hydroxylated α-cristobalite SiO₂(101) with 4.9 single silanols per nm², reaction O-CrO2Cl* + H2O → O-CrO2(OH)* + HCl (co-reactant's ligand exchange; following O-H* + CrO2Cl2 → O-CrO2Cl* + HCl; the grafted Cr is bonded to one O of the surface), 1.63 nm² simulation cell by transition-state theory on ωB97M-V//r²SCAN+rVV10 (remark: r2SCAN+rVV10 missed its lab check on barriers; the products lie above the transition state) → log rate (base 10, s⁻¹ per free site) with the gas at 1 Torr as the initial state, at 100 °C -0.4, log rate (base 10, s⁻¹ per free site) with the gas at 1 Torr as the initial state, at 200 °C 0.2, log rate (base 10, s⁻¹ per free site) with the gas at 1 Torr as the initial state, at 300 °C 0.7, log rate (base 10, s⁻¹ per free site) with the gas at 1 Torr as the initial state, at 400 °C 1.0, log10 of the rate coefficient in s⁻¹ for crossing the barrier out of the adsorbed state at 100 °C 3.1, log10 of the rate coefficient in s⁻¹ for crossing the barrier out of the adsorbed state at 200 °C 5.2